crystal	symmetry	theory	magnetic moment per atom [μB per atom]
InMn$_2$KTe$_4$	I-42m	r2SCAN+rVV10	0.0